{"formula": "elemental silicon", "case": "Mg at a substitutional site, charge 0, spin 1, about C3v symmetry, nucleus: Si with 3 Si at 2.33 Å and 1 Mg at 2.49 Å, 4.18 Å from the atom with the most spin", "xc": "HSE", "net spin on the atom (in its Voronoi cell) [electrons]": 0.007, "net s spin on the atom (in its PAW sphere) [electrons]": -0.001, "net p spin on the atom (in its PAW sphere) [electrons]": 0.002, "net d spin on the atom (in its PAW sphere) [electrons]": 0.002}